Calculated properties

B6Ge in R-3m / rev-vdW-DF2 / heat of formation 0.07 eV atom⁻¹
orthorhombic Ca2MgSe3 in Immm, #71 / rev-vdW-DF2 / heat of formation -1.81 eV atom⁻¹